Computed values

[PBEsol] zinc-blende ZnS [F-43m]: harmonic average of the effective mass of holes over crystal directions = 0.355 m_0, Voigt–Reuss–Hill shear modulus = 34.53 GPa, Hill-averaged Young's modulus = 90.55 GPa, C11 = 107.8 GPa, C12 = 66.02 GPa [experimental value: hole mass = 0.59 m_e (zincblende, 300 K), shear modulus = 31.8 GPa (β, polycrystal), Young's modulus = 75 GPa (zincblende), C11 = 104.6 GPa (zincblende, 300 K), C12 = 66.64 GPa (cubic, single crystal, 77 K, constant E)]
[GFN1-xTB (tight binding)] cubic BAs [F-43m], +2.4% biaxial strain in the (001) plane: harmonic average of the effective mass of holes over crystal directions = 0.193 m_0, strain-induced change in total energy = 14.41 meV/atom, mean biaxial stress (tension positive) = 7.078 GPa
[non-SCC DFTB (tight binding)] BN [F-43m], +1% biaxial strain in the (111) plane: harmonic average of the effective mass of holes over crystal directions = 0.641 m_0, strain-induced change in total energy = 2.774 meV/atom, mean biaxial stress (tension positive) = 6.816 GPa
[LDA] KCl, at 8 GPa: harmonic average of the effective mass of holes over crystal directions = 1.039 m_0, Voigt–Reuss–Hill shear modulus = 15.03 GPa, Hill-averaged Young's modulus = 41.65 GPa, C11 = 151.6 GPa, C12 = 15.26 GPa [experimental value: KCl (Fm-3m) at ambient pressure: Young's modulus = 24.1 GPa, C11 = 38.8 GPa (single crystal); KCl (cubic, Fm-3m) at ambient pressure: C12 = 7.11 GPa (single crystal, 298 K); KCl (rock salt, Fm-3m) at ambient pressure: shear modulus = 9.44 GPa (295 K, Hill average from single-crystal elastic constants, ultrasonic pulse)]
[r2SCAN] MgZnO₂ [P-4m2], +1.6% biaxial strain in the (100) plane: harmonic average of the effective mass of holes over crystal directions = 0.914 m_0, strain-induced change in total energy = 4.274 meV/atom, mean biaxial stress (tension positive) = 3.771 GPa
[optB86b-vdW] rock-salt SrS [Fm-3m], +1% uniaxial strain along [001]: harmonic average of the effective mass of holes over crystal directions = 0.523 m_0, strain-induced change in total energy = 0.912 meV/atom, applied uniaxial stress (σ > 0 for tension) = 1.133 GPa
[PBE] MgZnSe₂ [R-3m] (remark: doubtful): harmonic average of the effective mass of holes over crystal directions = 0.557 m_0
[AM05] Cd2SSe [P-4m2], +2% uniaxial strain along [001], other dimensions held: harmonic average of the effective mass of holes over crystal directions = 0.198 m_0, strain-induced change in total energy = 0.831 meV/atom, applied uniaxial stress (σ > 0 for tension) = 1.300 GPa
[LAK] α-B₆O, -2% biaxial strain in the (0001) plane (remark: doubtful): harmonic average of the effective mass of holes over crystal directions = 0.544 m_0
[GLLB-SC] InP, +1.5% biaxial strain in the (001) plane, other dimensions held: harmonic average of the effective mass of holes over crystal directions = 0.159 m_0 [experimental value: unstrained InP (F-43m): hole mass = 0.6 m_e (298 K, density-of-states)]
[LDA (VWN)] cubic BP: harmonic average of the effective mass of holes over crystal directions = 0.281 m_0
[r2SCAN] InAlO₃ [R3m], +2.4% biaxial strain in the (0001) plane, other dimensions held (remark: doubtful): harmonic average of the effective mass of holes over crystal directions = 1.680 m_0